Simulation summary

Task: estimate the hybrid DFT (HSE06) result for pyrite-type ZnSe2 (Pa-3).
Answer: calculated minimum vertical gap between the valence and conduction bands 2.00 eV

Task: estimate the DFT (r2SCAN) result for CdMg2S3 (Cmc21).
Answer: ρ_calc 3.03 g cm⁻³, energy relative to the most stable decomposition products 15 meV/atom and cohesive energy (E_coh) 3.60 eV/atom

Q: What does r²SCAN+rVV10 give for Cd2CaSe2S(110) surface (Cmc21)?
A: The surface energy γ is 0.49 J m⁻².

Task: estimate the DFT (r2SCAN) result for the (301) surface of Sr3SiO5 (I4/mcm) (remark: may be polar).
Answer: surface energy γ 1.17 J m⁻²

Task: estimate the r²SCAN+D4 result for a (0001) slab of joséite-A (Bi4TeS2).
Answer: surface energy γ 0.18 J m⁻²

Task: estimate the DFT (r2SCAN) result for BeZr3P2 (Pnma).
Answer: volume 16.1 Å³ per atom

Q: What does r²SCAN+rVV10 give for TlAu2Sb2 (C2/m)?
A: The E_f is -0.07 eV/atom.

Q: What does DFT (r2SCAN) give for Rb3SnBr6 (R-3)?
A: The B0 is 8 GPa.

Task: estimate the DFT (r2SCAN) result for C40 TaGe2(11-21) surface.
Answer: vacuum work function 4.37 eV

Task: estimate the DFT (r2SCAN) result for Y8Si24O (Pm) (no spin).
Answer: calculated band-gap energy 0.00 eV

Task: estimate the r²SCAN+rVV10 result for chalcopyrite CuBSe2 (I-42d).
Answer: E_f -0.19 eV/atom

Task: estimate the DFT (r2SCAN) result for RhY2 (I4/mcm).
Answer: E_f -0.61 eV/atom

Q: What does DFT (r2SCAN) give for Pm3Si5 (Fdd2)?
A: The B0 is 85 GPa.

Q: What does BEEF-vdW give for ThFeAsN (P4/nmm)?
A: The volume is 17.9 Å³ per atom.

Task: estimate the DFT (r2SCAN) result for VMg6O8(110) surface (Fm-3m).
Answer: anion-site hydrogen adsorption energy ΔE_ads -0.33 eV

Task: estimate the DFT (r2SCAN) result for Ga3Ru2Sm3 (Cmcm).
Answer: volume 21.0 Å³ per atom

Task: estimate the r²SCAN+rVV10 result for LaSeS (P21/c).
Answer: volume 24.3 Å³ per atom

Q: What does the study of doping limits (r²SCAN+rVV10, against HSE06's band edges) give for ScBiS3 (Pnma)?
A: The p-type doping limit above the VBM is 0.23 eV, the depth of the n-type pinning level below the bottom of the conduction band is 0.17 eV and the larger of the doping-limit offsets EC − E_lim(n) and E_lim(p) − EV is 0.23 eV.

Task: estimate the DFT (r2SCAN) result for AgCaP (P-62m).
Answer: ρ_calc 4.98 g cm⁻³, energy relative to the most stable decomposition products -21 meV/atom and cohesive energy (E_coh) 3.66 eV/atom

Task: estimate the DFT (r2SCAN) result for marcasite-type NiSe2.
Answer: calculated minimum vertical gap between the valence and conduction bands 0.54 eV

Q: What does the study of doping limits (r²SCAN, against HSE06's band edges) give for chalcopyrite GaCuS2?
A: The depth of the n-type pinning level below the bottom of the conduction band is 0.71 eV, the p-type doping limit above the VBM is -0.33 eV and the minimum of the electron and hole doping limits is -0.33 eV.

Task: estimate the the study of a defect in HSE06 (with r²SCAN+rVV10's lattice and size correction) result for interstitial Fe in Pb2Ti3O8 (C2/m).
Answer: HSE06-calculated depth ΔE of the deepest defect level from the closer of Ec and Ev 1.38 eV

Q: What does G₀W₀@r²SCAN (with r²SCAN's spin-orbit coupling added) give for PtSiSb (Pbca)?
A: The calculated G0W0+SOC direct band gap is 0.53 eV and the calculated G₀W₀+SOC gap difference Eg(direct) − Eg(fundamental) is 0.17 eV.

Q: What does r²SCAN+U give for wolframite-type MoMnO4(010) surface?
A: The E_ads(H2O) on a metal or metalloid ion is -0.80 eV, the E_ads(CO) on a metal or metalloid ion is -0.34 eV and the CO adsorption energy minus H2O adsorption energy on a metal/metalloid cation is 0.46 eV.

Task: estimate the hybrid DFT (HSE06) result for PtZnO3 (R-3).
Answer: calculated minimum vertical gap between the valence and conduction bands 3.46 eV

Q: What does r²SCAN+rVV10 give for PbC2O4 (C2/c)?
A: The ρ_calc is 5.43 g cm⁻³, the energy relative to the most stable decomposition products is 72 meV/atom and the cohesive energy (E_coh) is 5.59 eV/atom.

Task: estimate the DD-RSH-CAM with spin-orbit coupling result for Mg6Se5S (C2/m).
Answer: calculated band-gap energy 3.12 eV

Q: What does r²SCAN+rVV10 give for a neutral vacancy on the selenium sublattice in Al2Zn3Se6 (R3) (Se-rich)?
A: The formation enthalpy is 2.66 eV.

Q: What does DFT (r2SCAN) give for the (100) surface of TiZn8Ge3Si4P16 (I-4)?
A: The surface energy γ is 0.94 J m⁻².

Q: What does DFT (r2SCAN) give for the aluminum interstitial in Ir2La2Si (C2/c) (remark: with one Ir atom pushed out of its site, with the framework broken)?
A: The E_bind (single Al interstitial) is -0.91 eV.

Task: estimate the DFT (r2SCAN) result for Bi8Cu3Pr4(001) surface (P-42m).
Answer: surface energy γ 0.69 J m⁻²

Task: estimate the r²SCAN+rVV10 result for PdZn15Sn16Sb16P16 (P1).
Answer: B0 61 GPa